Formula; Space group; Case; Theory; Result; experimental value
LiNbO3; C2/m; -1.6% uniaxial strain along [010]; GGA-PBEsol; "cell length a 5.056 angstrom; unit-cell edge length b 9.470 angstrom; cell length c 5.050 angstrom; density ρ 4.165 g cm⁻³; avg. NN distance r_NN 1.973 angstrom; distance from lithium to the closest atom in its first coordination shell 2.041 angstrom"; unstrained LiNbO3 (R3c): density = 4700 kg/m³ (single crystal, trigonal 3m)
klockmannite CuSe; P6_3/mmc; under uniaxial strain of +2% in the [0001] direction; GGA-PBEsol; "cell length a 3.958 angstrom; cell length c 17.55 angstrom; density ρ 5.964 g cm⁻³; avg. NN distance r_NN 2.355 angstrom; distance from copper to the closest atom in its first coordination shell 2.285 angstrom; longest Cu bond length in the first coordination shell 2.476 angstrom"; "unstrained CuSe (P63/mmc): density = 5.99 g/cm³ (298 K); unstrained CuSe (hexagonal, P63/mmc): a = 3.94, c = 17.26 Å"